At the r2SCAN meta-GGA level, Ge at the (101̄2)[12̄10] symmetric tilt grain boundary of hcp Ru (ground-state solute position, one solute per 0.69 nm² of boundary) shows a r_min(Ge–Ru) measured from the solute of 2.54 Å, a Bader charge of solute Ge of 0.21 e and a Voronoi volume of the Ge solute of 13.0 Å3.